Q: What does mBEEF give for Rb3As2 [C2/c]?
A: The DOS within ~0.4 eV of EF is 0.875 states/eV per atom.

Q: What does AM05 give for a neutral Mg interstitial in Mg5Y3 [Cmmm] (supercell of 32 atoms, under yttrium-rich conditions) (remark: doubtful: it includes the strain energy of another functional's geometry)?
A: The formation enthalpy is 1.58 eV.

Task: estimate the HSE06 hybrid DFT result for neutral antisite Ga on the Zr sublattice in Zr2GaSb3 [P-4m2] (24-atom host supercell, chemical potentials taken from the elemental phases) (remark: doubtful: it includes the strain energy of another functional's geometry).
Answer: formation enthalpy 3.70 eV

Task: estimate the GGA-PBEsol result for VO2(1 0 0) surface [I4/m] (film 5.0 angstroms in thickness).
Answer: surface energy γ 0.55 J/m^2

Task: estimate the GFN1-xTB (tight binding) result for N at the C position (site 3 of 4) in Si2C [Cm] (12.5% N-doped).
Answer: DOS within ~0.4 eV of EF 0.212 states/eV per atom

Q: What does mBEEF give for Mg3TiRh4(10-10) surface [R-3m] (film 6.3 angstroms in thickness)?
A: The DOS within ~0.2 eV of EF is 0.572 states/eV per atom.

Q: What does DFT-LDA give for the (100) surface of InGaNSb [Pmn21] (5.7 Å film)?
A: The EA is 4.63 eV.

Q: What does r²SCAN+SOC give for CaPtSi(0 0 1) surface [P213] (film 9.5 angstroms in thickness) (remark: doubtful: it includes the strain energy of another functional's geometry)?
A: The surface energy γ is 1.38 J/m^2.

Task: estimate the r2SCAN meta-GGA result for neutral antisite In on the Al sublattice (next to 4 As) in In4Al4P3As5 [Cm] (32-atom host supercell, chemical potentials taken from the elemental phases).
Answer: formation enthalpy 0.68 eV

Q: What does HSE06 hybrid DFT give for N at the B position (site 3 of 3) in GdB4 [P4/mbm] (site fraction 1/32) (remark: doubtful: it includes the strain energy of another functional's geometry)?
A: The ΔE_sub is 2.66 eV.

Task: estimate the N12 result for MnPtNi2 [P4/mmm].
Answer: DOS within ~0.4 eV of EF 1.092 states/eV per atom, spin polarization near the Fermi level 10.21 % and maximum site-projected spin moment 3.330 μB

Q: What does HSE06 hybrid DFT give for Cu4MnTe4(0 0 1) surface [I-42m] (film 5.9 angstroms in thickness)?
A: The net spin moment is 0.42 Bohr magnetons per atom.